First-principles data

Within HSE06 hybrid DFT, triclinic Cs1 H1 O7 S2 (P-1) is found to have a computed band-gap energy of 7.61 eV. Within r2SCAN meta-GGA, hexagonal Sc1 Zr1 (P-6m2) is found to have a shear modulus G of 41 GPa and an E-modulus of 104 GPa. In the lab, W5Si3 (I4/mcm) shows a density of 14.56 g/cm³ (W5Si3-type, D8m, X-ray). Within r2SCAN meta-GGA, W5Si3 (I4/mcm) is found to have a ρ of 14.58 g/cm3, an energy relative to competing phases of 20 meV/atom, an E_coh of 6.89 eV per atom and a density of states at the Fermi level of 0.46 per eV per atom. orthorhombic Mn2 P2 Pd1 V1 (Pmc21) was studied in r2SCAN meta-GGA, where its shear modulus G equals 64 GPa and its E-modulus equals 159 GPa.